Calculated properties

| Crystal | Symmetry | Functional | Remark | Result |
|---|---|---|---|---|
| CsIF | I4/mmm | CHGNet 0.3.0+D3(BJ) (machine-learned potential) | doubtful: it relaxed to a cell whose proportions differ from the given one's by over 8% | volume 34.2 Å³/atom |
| hexagonal Cs₂Mo₃As₃ | P-6m2 | HSE06 hybrid DFT | - | density of states within about 0.4 eV of the Fermi level 0.323 states/eV per atom |